Computed values

At the r²SCAN level, Ba$_{3}$Al$_{2}$ (Cmmm, No. 65) shows a spin polarization at E$_{F}$ of -12 %.
At the r²SCAN level, Ba$_{4}$AuSn (C2/c, No. 15) shows a spin polarization at E$_{F}$ of 14 %.
According to r²SCAN, BaSr2Zn2 (C2/m) has a spin polarization at E$_{F}$ of 18 %.
At the r²SCAN level, CeMgGeH (P4/nmm, No. 129) shows a spin polarization at E$_{F}$ of 83 %.
According to r²SCAN, Fr$_{2}$YbF$_{4}$ (I4/mmm, No. 139) has a spin polarization at E$_{F}$ of -96 %.
At the r²SCAN level, CoPt$_{5}$Zn$_{4}$ (P4/mmm, No. 123) shows a spin polarization at E$_{F}$ of -18 %.
According to r²SCAN, Sr$_{4}$AgAu (P4/mmm, No. 123) has a spin polarization at E$_{F}$ of 4 %.
According to r²SCAN, TiVRuSn (F-43m) has a spin polarization at E$_{F}$ of -81 %.